{"compound": "La3Cu4Ge2", "space_group": "C2/m, no. 12", "method": "r2SCAN", "real part of the dielectric function at 633 nm": -2.5, "ε″(633 nm)": 14}
{"compound": "PrYbSe3", "space_group": "Cmcm, no. 63", "method": "r²SCAN+rVV10", "real part of the dielectric function at 633 nm": 7.5, "ε″(633 nm)": 1.6}
{"compound": "Au6Zn5Ga", "space_group": "Cmmm, no. 65", "method": "r2SCAN", "real part of the dielectric function at 633 nm": -16, "ε″(633 nm)": 17}
{"compound": "LaMg11Ni", "space_group": "C2/m, no. 12", "method": "r2SCAN", "real part of the dielectric function at 633 nm": -19, "ε″(633 nm)": 20}